Simulation summary

## FeCo2Pt (P4/mmm), neutral Co-on-Fe antisite (Co_Fe), 32-atom cell, from the pure elements
r2SCAN+rVV10 results
defect formation enthalpy ΔH_f: 0.26 eV

## Zr4SnC2Sb (P-6m2), neutral Zr vacancy (site 1 of 2), 32-atom cell, from the pure elements
HSE06 results
remark: doubtful: it includes the strain energy of another functional's geometry
defect formation enthalpy ΔH_f: 4.22 eV

## Ag2CuSnSe4 (I-4), neutral Ag interstitial (Ag_i), 32-atom cell, from the pure elements
r2SCAN results
defect formation enthalpy ΔH_f: 0.19 eV

## Pd5CuAl6 (P2/m), neutral Pd-on-Al antisite (Pd_Al) (8-fold site), 24-atom cell, from the pure elements
HSE06 results
remark: doubtful: it includes the strain energy of another functional's geometry
defect formation enthalpy ΔH_f: 0.23 eV

## La2NTe (Cccm), neutral N interstitial (N_i), 32-atom cell, from the pure elements
r2SCAN results
defect formation enthalpy ΔH_f: -2.87 eV

## Hf2TiSe4Te2, neutral missing Se atom (v_Se) (site 2 of 4) in a sheet, 27-atom cell, from the pure elements
r2SCAN results
defect formation enthalpy ΔH_f: 3.10 eV

## LaCu10In (Pmmm), neutral missing Cu atom (v_Cu) (site 5 of 5), 24-atom cell, from the pure elements
r2SCAN+SOC results
defect formation enthalpy ΔH_f: 1.08 eV

## NbWMo14 (P4/mmm), neutral Mo vacancy (site 5 of 5), 32-atom cell, from the pure elements
SevenNet-l3i5 (machine-learned potential) results
defect formation enthalpy ΔH_f: 3.07 eV

## In2GaAl3N6 (Pm), neutral missing N atom (v_N) (site 2 of 6), 24-atom cell, from the pure elements
BEEF-vdW results
remark: doubtful: it includes the strain energy of another functional's geometry
defect formation enthalpy ΔH_f: 2.89 eV

## WMo7N4 (Pmm2), neutral Mo vacancy (site 6 of 7), 24-atom cell, from the pure elements
OFR2 results
remark: doubtful: it includes the strain energy of another functional's geometry
defect formation enthalpy ΔH_f: 1.68 eV

## ScAgSn2Se4 (P2/m), neutral Sc-on-Sn antisite (Sc_Sn) (site 2 of 2), 32-atom cell, from the pure elements
r2SCAN+SOC results
remark: doubtful: it includes the strain energy of another functional's geometry
defect formation enthalpy ΔH_f: -3.05 eV

## ZrCoZn4 (Pmma), neutral missing Co atom (v_Co), 24-atom cell, from the pure elements
MS-PBEl results
remark: doubtful: it includes the strain energy of another functional's geometry
defect formation enthalpy ΔH_f: -0.01 eV